Computed values

The band of the N-C stretch of CH3 bonded to N (mixed with the skeletal bend at Hf bonded to three N and two O; N-C stretch of CH2 bonded to C and N; one mode per cell) at the reacting site after the step O-H* + Hf(NEtMe)4 → O-Hf(NEtMe)3* + HNEtMe on (101) surface of α-cristobalite SiO2 with 4.9 Q³ silanols/nm² (A_cell = 1.6 nm²) was studied in rev-vdW-DF2 (remark: not checked against measurements; the product may have lower forms), where its absolute IR intensity A per cell (E-field perpendicular to the surface) equals 12 km/mol.

Within PBEsol, the band of the bend of SiH bonded to three Si (6 modes per cell) at the reacting site before the step Si-H* + SiMe3(NMe2) → Si-SiMe3* + HNMe2 on Si(110) with each topmost Si atom capped by a single H (A_cell = 1.3 nm²) (remark: not checked against measurements; rough, from few k-points) is found to have an infrared band strength per cell, summed over the two in-plane axes of 1600 km/mol.

The band of the bend of CH bonded to two C (mixed with the bend of CH bonded to two C and Hf; the 7th highest in wavenumber of 7 such; 2 modes per cell) at the reacting site after the step O-H* + Hf(MeCp)2Me(OMe) → O-Hf(MeCp)2(OMe)* + CH4 on surface-hydroxylated α-Al2O3(0001) with bridge-bonded OH at an areal density of 15.3 nm⁻² (A_cell = 1.4 nm²) was studied in rev-vdW-DF2 (remark: not checked against measurements; the product may have lower forms), where its absolute IR intensity A per cell (E-field perpendicular to the surface) equals 48 km/mol.

Within PBEsol, the band of the bend of SiH bonded to two Ge (the higher in wavenumber of 2 such; one mode per cell) at the reacting site after the step H* + H* → H2(g) (with both atoms from the first of two neighbouring top atoms that aren't dimerised (SiH-H and SiH-H); each site atom also has an outer H) on H-covered Ge(001)-2×1, with its top layer of Si (A_cell = 2.6 nm²) (remark: not checked against measurements; the product may have lower forms) is found to have an absolute IR intensity A per cell (E-field perpendicular to the surface) of 0.0 km/mol.

Within rev-vdW-DF2, the band of the bend of OH bonded to two Hf (mixed with the bend of OH bonded to three Hf; the 4th highest in wavenumber of 5 such; one mode per cell) at the reacting site after the step O-H* + HfCl4 → O-HfCl3* + HCl on hydroxylated m-HfO2(001) with 7.6 bridging OH/nm² (A_cell = 1.1 nm²) (remark: not checked against measurements; the product may have lower forms; less sure, as it couples to atoms that were held) is found to have an absolute IR intensity A per cell (E-field perpendicular to the surface) of 19 km/mol.

Within PBEsol, the band of the N-H stretch of weakly hydrogen-bonded NH bonded to two Si (mixed with the antisymmetric N-H stretch of NH2 bonded to Hf and Si; one mode per cell) at the reacting site after the step N-H* + Hf(NEtMe)4 → N-Hf(NEtMe)3* + HNEtMe on β-Si3N4(0001) with 6.0 NH2/nm² and 6.0 NH/nm² (A_cell = 1.5 nm²) (remark: not checked against measurements; the product may have lower forms; rough, from few k-points) is found to have an infrared band strength per cell, summed over the two in-plane axes of 150 km/mol.

Within PBEsol, the band of the O-H stretch of OH bonded to three Mg (6 modes per cell) at the reacting site before the step O-H* + MoO2Cl2 → O-MoO2Cl* + HCl on hydroxylated MgO(111), with 13.1 bridging OH per nm² (A_cell = 0.9 nm²) (remark: not checked against measurements; rough, from few k-points) is found to have an infrared band strength per cell, summed over the two in-plane axes of 0.0 km/mol.

The band of the antisymmetric N-C stretch of CH3 bonded to N (mixed with the skeletal bend at Hf bonded to five N; 2 modes per cell) at the reacting site after the step N-H* + Hf(NMe2)4 → N-Hf(NMe2)3* + HNMe2 on AlN(10-10) with 1 ML NH2 atop surface Al and 1 ML H atop surface N (one per site) (A_cell = 0.9 nm²) was studied in PBEsol (remark: not checked against measurements; the product may have lower forms; rough, from few k-points), where its infrared band strength per cell, summed over the two in-plane axes equals 81 km/mol.